Computed values

crystal  space group  case  functional  remark  result  experiment
NaInSe2  R-3m  Ti substituting for In, 14.3% Ti  WC  -  largest atomic spin magnetic moment 0.553 Bohr magnetons  -
ordered Mg0.5Zn0.5O(10-10) surface  No. 166  slab thickness = 4.4 Å  PBE  -  mean nearest-neighbour (NN) spacing 1.910 Å; z_max − z_min of the slab's atomic positions 4.529 Å; shortest interatomic distance 1.780 Å  -
ordered Hf0.75Zr0.25C  No. 65  neutral zirconium vacancy, pure-element reservoirs, 32-atom supercell  vdW-DF-C09  doubtful: it includes the strain energy of another functional's geometry  energy of formation 9.64 eV  -
AlB2N2P  No. 8  neutral aluminum vacancy, pure-element reservoirs, 36-atom supercell  PBE+D3(BJ)  -  energy of formation 5.42 eV  -
As2Se3  No. 14  free-standing 2D crystal, N = 2 layers  SevenNet-l3i5+D3(BJ) (machine-learned potential)  -  cleavage energy E_cl 0.43 J/m2  -
ordered Ge0.5Si2.5N4  No. 82  neutral germanium-on-silicon antisite (site 1 of 2), pure-element reservoirs, 56-atom supercell  r²SCAN  -  energy of formation 2.59 eV  -
BaSi(001) surface  No. 63  slab thickness = 10.2 Å  PET-OMAD-S (machine-learned potential)  -  surface energy σ 0.54 J/m2  -
quartz (SiO2)  No. 154  (0001)-oriented surface, slab thickness = 5.4 Å  PBE+D3(BJ)  doubtful: it includes the strain energy of another functional's geometry  surface energy σ 2.41 J/m2  SiO2 (quartz, P3121): mean surface energy = 0.78 J/m² (powder)